When amorphous InGaZnO4 with one O atom replaced by N (in place of an O atom that had two Ga neighbors at 1.89 and 1.89 Å and one In neighbor at 2.20 Å) is calculated with HISS (remark: a learned potential made the glass; not checked against measurements, and a related check on crystals missed; one site in one model), the transition level below conduction band (+1/-1) is 1.15 eV and the transition level above valence band (+1/-1) is 2.15 eV.